Simulation summary

a-InGaZnO (In:Ga:Zn = 1:2:1), O atom (neighbours Ga at 1.84 Å (which has 4 O), Ga at 1.92 Å (4 O), Zn at 2.02 Å (4 O); 2.56 Å from the defect) at interstitial H (charge 0; as H on metal; nearest metals Zn at 1.7 Å, Ga at 2.5 Å, Ga at 2.8 Å, Ga at 2.9 Å and In at 2.9 Å) by LAK on r2SCAN geometries (remark: a learned potential made the glass; this form is never the stable one in HSE06) => ¹⁷O Fermi contact term -27.6 MHz, principal ¹⁷O HFCC (smallest in magnitude) -17.4 MHz, intermediate-magnitude ¹⁷O A-tensor principal component -17.6 MHz, largest-magnitude principal value of the ¹⁷O hyperfine tensor -47.8 MHz
polar orthorhombic ZrO₂ (space group 29) with a cation-site Sn fraction of 3.12%, σ = 0, single SQS configuration, Zr₃₁SnO₆₄ by PBEsol (remark: not checked against measurements) => lattice constant a 5.260 Å, unit-cell parameter b 5.050 Å, c-axis length 5.072 Å
Mo (molybdenum) (Im3̄m), step along [01-1] (that of faces tilted towards (111)) on the (211) surface, not reconstructed, height of one monolayer by LDA on rescaled PBEsol geometries (remark: not checked against measurements; not converged with the slab's thickness or the k-mesh; not resolved from the numerical error) => A in the step energy per length β(w) = β_0 + A/w² (w = terrace width) -353 meV Å
wurtzite-type Al₀.₆₇Sc₀.₃₃N(0001) capacitor with Ru-terminated RuAl(001) electrodes at zero bias, 8 cation layers, cation-ordered alloy with the minority species in zigzag chains, CsCl-structured RuAl strained into lattice match with the film, sharp-interface monodomain model by r2SCAN+rVV10 (remark: not checked against measurements; the electrode is strained by up to 5.5%) => film-center-to-bulk ratio of out-of-plane polarization 96 %
cubic diamond (carbon), copper on a lattice site, spin magnetic moments of 2 and 1 μB in charge states -1 and -2, respectively by DD-r2SCAN => double acceptor level (−/2−) above E_v 4.16 eV, double acceptor level (−/2−) below E_c 1.42 eV
otherwise hydrogen-covered silicon (110) face, band of the Si-H stretch of SiH bonded to three Si (3 modes per cell) at the reacting site before the step SiHCl3(g) → SiHCl2* + Cl* (at two bonded surface atoms (bare Si and bare Si)), in-plane cell area of 1.3 nm² by r2SCAN+rVV10 (remark: not checked against measurements; this method's intensities are noisy on Si and Ge, and weak ones by twofold or more) => infrared intensity I_⊥ (per cell, field perpendicular to the surface plane) 26 km/mol
fluorinated wurtzite ZnO(10-10), with 11.9 F per nm², ligand transfer F* + CCl4 → Cl* + CFCl3, which hands Cl to a top Zn atom (originally bonded to 4 F and 1 O), 1.34 nm² cell by RPBE//r2SCAN+rVV10 (remark: not checked against measurements; the surface is metastable, as it has a lower form) => adsorption energy before reaction (negative if bound) 0.45 eV, final-state energy before desorption, relative to the separated reactants 0.92 eV, net reaction energy including product desorption, relative to the separated reactants, for the lowest-energy surface form found -0.59 eV
4H-SiC (P63mc), O on C's site, 4H polytype, hexagonal (h) C site, neutral, O relaxed off the site by HSE06 (remark: from a small supercell, whose images affect the defect strongly) => minimum oxygen–silicon separation within the combined coordination environment of O and its starting site 1.74 Å, O–Si stretching force constant for the nearest Si among the neighbors of O and of its initial site 9.5 eV/Å², distance r(O–Si) for the 2nd to 3rd nearest of the Si atoms adjacent to O or to its site before relaxation 1.83 Å, O–Si stretching force constant for the 2nd to 3rd nearest Si atoms among the neighbors of O and of its initial site 4.4 eV/Å², oxygen–silicon separation for the 4th closest Si in the combined coordination environment of O and its unrelaxed site 2.67 Å, O–Si stretching force constant for the 4th nearest Si among the neighbors of O and of its initial site 4.3 eV/Å²
Ce-doped antipolar orthorhombic Pbca HfO₂ with 6.25% of the cation sites occupied by Ce, polar-phase (001) in-plane lattice, ε_∥ = -1%, this phase in its lowest-energy epitaxial orientation, single quasirandom Hf₃₀Ce₂O₆₄ supercell by r2SCAN+rVV10 (remark: not checked against measurements) => smallest pseudocubic lattice constant 4.996 Å, middle pseudocubic lattice parameter 5.099 Å, maximum pseudocubic lattice parameter 5.199 Å
ordered Hf₀.₅Zr₀.₅O₂ (Pc), hydrogen–silicon defect pair (Hᵢ–Si(Hf)), polar orthorhombic phase, Hf and Zr in alternate (001) planes, charge +1, C1 symmetry, atom: the defect's Si, with 6 O and 1 H as neighbours by r2SCAN (remark: the structure may be metastable in r2SCAN) => maximum eigenvalue of the atom's 3×3 on-site Hessian block (all other atoms frozen) 27.1 eV/Å², on-site IFC (intermediate axis, other atoms fixed) 22.8 eV/Å², on-site force constant along the softest direction (all other atoms fixed) 19.1 eV/Å²
a free-standing (001) film of 6 cation layers cut from antipolar orthorhombic (Pbca) HfO2, indexed on a 10.0 × 5.2 × 5.0 Å cell, with 2 × (O replaced by 2 F) on each face per 52 Å² cell by r2SCAN+rVV10 (remark: not checked against measurements) => surface stress component parallel to the 5.21 Å lattice vector (positive = tensile) -0.53 N/m, surface stress σ_s perpendicular to the 5.21 Å cell vector (negative if compressive) 2.03 N/m, magnitude of the surface stress f_xy (x along the 5.21 Å cell edge) 0.00 N/m
H_i in a-In-Zn-O (In:Zn = 2:1), defect of charge -1, H–Zn/In/In bond distances 1.73/2.10/2.25 Å, distance from H to the closest O atom 2.51 Å by r2SCAN (remark: a learned potential made the glass; this method's wavenumbers just missed their lab check) => highest harmonic vibrational frequency of H 1242 cm-1, Bader charge on H -0.49 e
BrCl(g) + e⁻ → Br⁻(g) + Cl(g) by ωB97M-V//ωB97X-D3(BJ) (remark: not checked against measurements) => 0 K thermochemical threshold energy -1.07 eV
a-InGaZnO (In:Ga:Zn = 3:1:2), Zn atom (bonded to 4 O at 1.92 to 2.02 Å), pristine, quenched model 2 by r2SCAN (remark: such values missed their lab check; a learned potential made the glass) => C_Q (e²qQ/h) of ⁶⁷Zn 11.1 MHz, EFG asymmetry parameter η 0.29
dissociative attachment of a free electron to FeOBr₂ (gas phase, products FeBr₂⁻ and O) by B2GP-PLYP-D3(BJ)//ωB97X-D3(BJ) (remark: not checked against measurements; spin-contaminated) => 0 K thermochemical threshold energy -0.71 eV
amorphous SiO₂ bearing 4.1 OH groups per square nanometer, O atom (in C4H10AlO; bonded to C and Al; accepting an H bond from O) of reacted AlMe2(OiPr) (split into C4H10AlO (on O) and CH3 (on Si)), at a coverage of 0.69/nm² by r2SCAN ΔSCF on r2SCAN+rVV10 geometries (remark: its lab check passed, but had no case like this; one small patch, and a learned potential made the glass; the surface is metastable, as it has a lower form; other products may be lower) => BE(O 1s) relative to E_vac of the surface prior to adsorption (single-line experimental calibration) 537.44 eV, XPS chemical shift of O 1s from the substrate component -0.77 eV, initial-state contribution to the substrate-referenced oxygen 1s binding-energy shift -0.48 eV, final-state relaxation term in BE(O 1s) − BE(substrate O 1s) -0.29 eV